Simulation summary

Ta3Co3Ge2Si (space group P-6) was studied in DFT-PBEsol, where its lattice parameter a equals 6.202 Å, its unit cell dimension c equals 3.666 Å, its ρ_calc equals 12.14 g/cm^3 and its average nearest-neighbour interatomic distance equals 2.429 Å. Within DFT (LDA), CaPb3 (space group No. 221) is found to have a B0 of 48 GPa. A free-standing 2D crystal of GeSSe (in the SnSSe lattice) was studied in DFT (LDA), where its average nearest-neighbour interatomic distance equals 2.486 Å, its separation of the outermost nuclei along the surface normal equals 2.893 Å and its mean bond length between the Ge site and its 6 nearest neighbours equals 2.538 Å. ordered Hf0.5Zr0.5O2 (space group No. 115) (+1% strain applied along the [001] axis) was studied in HSE06@PBE, where its calculated electronic band gap equals 6.3 eV. cubic CsPbBr3 (space group No. 221) (uniaxially strained by +3% along [110], zero transverse strain) was studied in GW (G₀W₀@PBE), where its calculated direct gap Eg,dir equals 2.429 eV. 2H-VS2 (space group P63/mmc) (on the lattice of TaS2) was studied in PBE+D3(BJ), where its magnetization M equals 0.3 μ_B/atom. Cd2Hg2ZnSe5 (space group No. 44) was studied in PET-OMat-S (machine-learned potential), where its formation energy per atom equals -0.5 eV atom⁻¹. hexagonal La2O2S (space group No. 164) was studied in DFT-PBEsol, where its CBM effective mass equals 0.93 m₀.